Calculated properties

(112̄0)-oriented Al₂AsSb surface in No. 156, 6.3 Å thin film; PET-OMat-S (machine-learned potential); surface energy 0.52 J/m²
Ta₂NbC₃ in No. 12, W(Nb) defect, 1/5 substitution; rSCAN (remark: doubtful: it includes the strain energy of another functional's geometry); substitution energy 1.66 eV
Cu₃NbSe₃S in No. 160, Vac(Nb)⁰ defect, 32-atom supercell, referenced to the pure elements; PET-OMat-S+D3(BJ) (machine-learned potential); formation energy 5.03 eV
Ta3CN2 in Ama2; DFT-PBEsol; density of states within about 0.4 eV of the Fermi level 0.223 states/eV per atom
TiSSe, Cl substituting for Se in a sheet, 1 in 12; DFT-PBE (remark: doubtful); work function 5.30 eV
CoAl₄ in No. 166; SevenNet-l3i5 (machine-learned potential); lowest optical phonon at the zone centre (negative if imaginary) 59.24 cm⁻¹
(110)-oriented TiTaRu₂ surface in No. 123, 6.5 Å thin film; AM05 (remark: doubtful); density of states within about 0.2 eV of the Fermi level 0.756 states/eV per atom
TiWGe in No. 189; DFT-PBEsol; lattice constant a 6.999 Å; lattice constant c 3.266 Å; density 10.94 g/cm³; mean distance to the nearest neighbour 2.583 Å; shortest distance between two atoms 2.482 Å